When VO [Fm-3m] is calculated with r²SCAN, the crystallographic density D_x is 5.60 g cm⁻³ and the cohesive energy E_c is 5.96 eV per atom. In the lab, it shows a density of 5.76 g/cm³ (288 to 298 K) and a cohesive energy of 1195 kJ/mol (heats of formation).

We ran r²SCAN on La3Ga3V2O12 [Ia-3d] and found that its bulk modulus is 160 GPa.

We ran r2SCANh on Mg4TiN4 [P-1] and found that its E_form is -1.2 eV per atom.

When the (210) surface of Ba4NbBi4 intermetallic [P42/nmc, tetragonal] is calculated with r2SCAN+rVV10, the WF is 2.3 eV.

When Ga3SbS6 [R3, rhombohedral] is calculated with r2SCAN+rVV10, the calculated electronic band gap is 1.8 eV.

We ran HSE on K3Au3Br8 [C2/c] and found that its calculated min. direct gap is 0.83 eV and its bandgap calculated with spin–orbit coupling (SOC) is 0.81 eV.

We ran r²SCAN on Mg2BaAsN [Cmcm, orthorhombic] and found that its crystallographic density D_x is 4.37 g cm⁻³, its decomposition energy (negative if stable) is 205 meV per atom and its cohesive energy E_c is 3.51 eV per atom.

We ran r2SCAN+rVV10 on HgZnGa3As3Se2 [Cm] and found that its bulk modulus is 68 GPa.

When the (001) surface of lithium scandium zirconium oxide (LiScZr11O23) [P1, triclinic] is calculated with r²SCAN, the surface energy γ is 1.3 J/m2.

When Ni16Ag6As7 [Fm-3m] is calculated with r²SCAN, the net magnetic moment μ is 0.0 μB/atom.

We ran r²SCAN on sodium lithium silver oxide (Na2LiAgO2) [Ibam, orthorhombic] and found that its modulus of elasticity in shear is 26 GPa and its Young's modulus E is 68 GPa.

When Y2Mn3Al9 intermetallic [Cmcm, orthorhombic] is calculated with r²SCAN, the volume per atom is 17 Å^3/atom.

We ran the study of adsorption in HSE06+D4 (starting from r2SCAN's structures) on the (110) surface of barium carbide (Ba2C3) [C2/m, monoclinic] and found that its E_ads(O) from HSE06+D4 is -0.58 eV, its E_ads(S) from HSE06+D4 is -1.89 eV and its HSE06-D4 adsorption energy of O relative to that of S is 1.30 eV.

When Ba11Au12Bi12 intermetallic [P6322, hexagonal] is calculated with r²SCAN, the volume per atom is 34 Å^3/atom.

We ran r2SCAN+rVV10 on RhIn2Ga intermetallic [P42/mnm, tetragonal] and found that its crystallographic density D_x is 8.15 g cm⁻³, its decomposition energy (negative if stable) is 24 meV per atom, its cohesive energy E_c is 3.93 eV per atom and its electronic density of states at the Fermi level N(E_F) is 0.36 per eV per atom.

We ran r2SCAN+U on NiBaAs2O7(011) surface [P21/c, monoclinic] (on: cation) and found that its CO adsorption energy at a metal or metalloid cation site is -0.57 eV, its H2O adsorption energy at a metal or metalloid cation site is -1.01 eV and its E_ads(CO) − E_ads(H2O) on a metal or metalloid ion is 0.44 eV.

We ran r2SCAN+rVV10 on beryllium gold fluoride (BeAuF7) [P3, trigonal] and found that its E_form is -1.7 eV per atom.

When the (01-11) surface of indium telluride (In2Te) [P-3m1, trigonal] is calculated with r2SCAN+rVV10, the surface energy γ is 0.4 J/m2.

We ran HSE on hafnium tin oxide (Hf2SnO5) [Pca21, orthorhombic] and found that its calculated electronic band gap is 3.1 eV.

We ran HSE06+TS (on r2SCAN+rVV10's structures) on CdSnO2(OH)2 [C2/m] (scheme: MBD-FI, parts: layers) and found that its exfoliation energy from HSE06 with the Tkatchenko–Scheffler correction is 70.2 meV/Å².

We ran r2SCAN+U on barium nickel platinum oxide (Ba2NiPtO6) [R-3m, rhombohedral] and found that its E_form is -1.8 eV per atom.

When Ni2HfGa intermetallic [P63/mmc, hexagonal] is calculated with revTPSS, the E_form is -0.6 eV per atom.

We ran r²SCAN on silver bismuth copper oxide (Ag2BiCu4O8) [Cmmm, orthorhombic] and found that its crystallographic density D_x is 6.90 g cm⁻³, its decomposition energy (negative if stable) is 86 meV per atom, its cohesive energy E_c is 3.71 eV per atom and its electronic density of states at the Fermi level N(E_F) is 0.25 per eV per atom.

When actinium aluminum nitride (Ac3AlN) [Pm-3m, cubic] is calculated with r²SCAN, the crystallographic density D_x is 7.96 g cm⁻³, the decomposition energy (negative if stable) is -6 meV per atom, the cohesive energy E_c is 4.48 eV per atom and the electronic density of states at the Fermi level N(E_F) is 0.41 per eV per atom.